Simulation summary

DD-RSH-CAM gives Ti on W's site in WO3 in P21/c (remark: this charge state isn't settled) a nearest-neighbour distance d$_{NN}$ of Ti (neighbour: O), charge +2 of 1.76 angstrom, an off-center displacement of Ti (charge state +2) of 0.64 angstrom, a nearest-neighbour distance d$_{NN}$ of Ti (neighbour: O), charge +1 of 1.77 angstrom, an off-center displacement of Ti (charge state +1) of 0.49 angstrom, a nearest-neighbour distance d$_{NN}$ of Ti (neighbour: O), charge -2 of 1.73 angstrom and an off-center displacement of Ti (charge state -2) of 0.07 angstrom. r²SCAN gives Si_Ru substitutional defect at the coincidence-site interface of RuAl(110) and TiN(111) with Ti termination of TiN (substituting on the most compressed Ru site, one solute atom per 1.64 nm², matched at 13:21 surface cells, rotated by 11.3°, TiN strained by 1.7% and -1.2%) (remark: not checked against measurements; an idealized interface, with no sites tried inside the TiN) an impurity segregation energy with respect to a substitutional lattice site in bulk RuAl (negative if bound) of 0.02 eV. HSE06 on r2SCAN geometries predicts that a Zn atom (bonded to 4 O; 2.59 Å from the defect) at interstitial H (charge -1; as a hydroxyl; nearest metals Zn at 2.5 Å, Ga at 2.6 Å, Zn at 2.6 Å, Zn at 2.6 Å and Zn at 2.6 Å) in a-GaZnO (Ga:Zn = 1:1) (remark: such values missed their lab check; a learned potential made the glass; it may ionize in a larger cell; metals trap two of the electrons, and in HSE06 such forms are almost never as stable as charge +1; includes a lasting rearrangement of the glass) has a ⁶⁷Zn quadrupole coupling C_Q (eQV_zz/h) of -26.0 MHz. r2SCAN ΔSCF on r2SCAN+rVV10 geometries predicts that a surface Ga atom (bonded to 4 O, and to N of the adsorbate; 0.8 Å below the adsorbate-free surface's top heavy atom; one of 2 alike) beside intact adsorbed ZrCp(NMe2)3 on amorphous InGaZnO$_{4}$ with a surface OH density of 6.9 nm⁻² (coverage 0.86 per nm²) (remark: its lab check passed, but had no case like this; one small patch, and a learned potential made the glass; the surface is metastable, as it has a lower form; at best metastable, as a reacted form is lower) has a ΔBE(Ga 2p3/2) vs. the substrate peak of 0.23 eV, an initial-state contribution to the Ga 2p3/2 core-level shift relative to the substrate peak of 0.06 eV and a relaxation contribution to the Ga 2p3/2 chemical shift with respect to the substrate peak of 0.17 eV. transition-state theory on HSE06-D3(BJ)//r2SCAN+rVV10 (no better than guessing on published processes) gives the initial uptake of SnCl4 with no inhibitor on Si(110), with one H on each top Si atom versus amorphous SiO2 with 4.1 OH per nm² (precursor at 10 Pa) (remark: r2SCAN+rVV10 missed its lab check on sticking probabilities; first steps on ideal surfaces, not a film's selectivity; one patch of a glass that a learned potential made; the limits are for a further step that takes 1 s or no time; the slab has a lower form; this approach missed its lab check on selectivity; uptake on SiO2 may be too low) a lower limit of log10 of the uptake rate on H-terminated Si(110) over that on SiO2 (250 °C) of -12.9, a lower limit of log10 of the uptake rate on H-terminated Si(110) over that on SiO2 (400 °C) of -9.9, a lower limit of log10 of the uptake rate on H-terminated Si(110) over that on SiO2 (550 °C) of -8.0, a upper limit of log10 of the uptake rate on H-terminated Si(110) over that on SiO2 (250 °C) of -8.6, a upper limit of log10 of the uptake rate on H-terminated Si(110) over that on SiO2 (400 °C) of -6.6 and a upper limit of log10 of the uptake rate on H-terminated Si(110) over that on SiO2 (550 °C) of -5.3. r²SCAN gives a Zn atom (neighbours O at 1.82, 1.87 and 2.02 Å; nearest metal Ga at 2.86 Å; 2.08 Å from the defect) at an O vacancy holding one H (charge 0; as H on metal; the missing O was bonded to 1 Ga and 3 Zn; nearest metals Ga at 1.7 Å, Zn at 2.1 Å, Zn at 2.1 Å, Zn at 2.5 Å and Ga at 3.2 Å) in a-GaZnO (Ga:Zn = 1:5) (remark: not checked against measurements; a learned potential made the glass; the isotropic part lacks core polarization; this form is never the stable one in HSE06) an isotropic value of the ⁶⁷Zn hyperfine A tensor of -9.1 MHz, a smallest-magnitude principal value of the ⁶⁷Zn hyperfine tensor of -3.2 MHz, an intermediate-magnitude principal value of the ⁶⁷Zn hyperfine tensor of -10.0 MHz and a ⁶⁷Zn hyperfine principal value (largest in magnitude) of -14.0 MHz. rev-vdW-DF2//r2SCAN+rVV10 predicts that (2,4-dimethylpentadienyl)(ethylcyclopentadienyl)ruthenium adsorbed on a full inhibitor layer of pyridine (bound by pyridine → pyridine*; 2.5 per nm²), less one molecule per cell, on clean (0001) facet of Ru (1.57 nm² cell) (remark: not checked against measurements) has an energy change on adsorption of the intact molecule (negative if bound) of -1.01 eV. PBE0-D3(BJ) gives gaseous SiMe3(NHMe) a magnitude of the dipole moment of 0.54 D, a highest occupied molecular orbital eigenvalue, ε$_{HOMO}$ of -6.39 eV, a calculated H-L gap of 6.13 eV, a zero-point energy (ZPE) of 433.0 kJ mol⁻¹, a standard absolute molar entropy, 298 K of 414 J/(mol K) and a harmonic wavenumber of the most intense infrared absorption of 854 cm-1.